DFT results

1. a bilayer of MoSiGeN4 (N-Si-N-Mo-N-Ge-N from the bottom) in AbBcBbA CaAbAaC stacking, sites lettered from the bottom, anions in capitals: rev-vdW-DF2 (remark: not checked against measurements) absolute VBM position (referenced to the vacuum above) -5.947 eV, E_CBM − E_vac (top side) -5.262 eV